Calculated properties

crystal & symmetry & system & theory & result \\
\hline
GaAl2As3 & P3m1 & - & LDA & calculated band gap 0.92 eV \\
hexagonal InGaO$_3$ & - & under biaxial strain of -1% in the (0001) plane & rev-vdW-DF2 & mean electron effective mass 0.19 m_e \\
ZrTiGe$_2$Si$_2$ & F222, #22 & - & PET-OMat-S (machine-learned potential) & volume 16.4 Å³/atom \\
KNaVF6 & F-43m & -1% biaxial strain in the (001) plane & GGA-PBEsol & net magnetic moment 0.11 μB/atom \\